DFT results

Within HSE06, substitutional In on the Mg site in Mg2Ga (#194) (1 out of 36) is found to have a N(E) within ~0.4 eV of EF of 0.326 states/eV per atom.
Ti5Si2Bi (#69) was studied in r²SCAN, where its N(E) within ~0.4 eV of EF equals 0.959 states/eV per atom.
The neutral Ba vacancy in Ba2Ag3InAl4 (#115) (cell size N_atoms = 30) was studied in r²SCAN, where its N(E) within ~0.4 eV of EF equals 0.521 states/eV per atom.
Li substituting for Ni in NiCr2O4 (I41/amd) (1 in 4) was studied in BEEF-vdW, where its N(E) within ~0.4 eV of EF equals 0.828 states/eV per atom, its spin polarization P close to the Fermi level equals 23.69 %, its net spin magnetic moment per cell equals 24.75 Bohr magnetons and its maximum atom-resolved spin moment equals 2.635 Bohr magnetons.
Within LDA, substitutional Zn on the Ni site (next to 6 Co and 6 Ni) in Co3Ni3Cu4 (#156) (x_Zn = 16.7%) is found to have a N(E) within ~0.4 eV of EF of 0.901 states/eV per atom, a spin polarization P close to the Fermi level of -38.71 %, a net spin magnetic moment per cell of 10.64 Bohr magnetons and a maximum atom-resolved spin moment of 1.600 Bohr magnetons.
Substitutional Li on the Pd site in Pd2B (#58) (1 out of 16) was studied in r²SCAN, where its N(E) within ~0.4 eV of EF equals 0.250 states/eV per atom.
HfMoSi4 (#123) was studied in r²SCAN, where its N(E) within ~0.4 eV of EF equals 0.252 states/eV per atom.
Al substituting for In (site 3 of 3) in In3Ga3P2Sb4 (Cm) (1 in 9) was studied in HISS, where its N(E) within ~0.4 eV of EF equals 0.031 states/eV per atom.